DFT results

Within r2SCAN+rVV10, ZrAgCl6 (C2/m) is found to have an average volume per atom of 25.4 Å^3/atom.

Within r²SCAN, Sc2AsTe (R-3m) is found to have an average volume per atom of 22.9 Å^3/atom.

Within r²SCAN, CuNiSb (F-43m) is found to have an average volume per atom of 16.1 Å^3/atom.

Within r²SCAN, SrGa3CmO7 (Cmm2) is found to have an average volume per atom of 14.1 Å^3/atom.

HfGeCl6 (P-31c) was studied in r2SCAN+rVV10, where its average volume per atom equals 26.7 Å^3/atom.

Rh2MgSi (Fm-3m) was studied in r²SCAN, where its average volume per atom equals 13.2 Å^3/atom.

Within r²SCAN, Ga4Cu2Pd3 (C2/m) is found to have an average volume per atom of 14.2 Å^3/atom.

Within r²SCAN, Cr4ZrHf (F222) is found to have an average volume per atom of 16.2 Å^3/atom.

K2Tl2HgBr6 (C2/m) was studied in r2SCAN+rVV10, where its average volume per atom equals 35.3 Å^3/atom.

Cu4BaSeS2 (P4/mmm) was studied in r²SCAN, where its average volume per atom equals 18.0 Å^3/atom.

La6N2Se3S (C2/m) was studied in r²SCAN, where its average volume per atom equals 24.4 Å^3/atom.

Within r²SCAN, Pt4ZrCa2Ge3 (P-4m2) is found to have an average volume per atom of 19.2 Å^3/atom.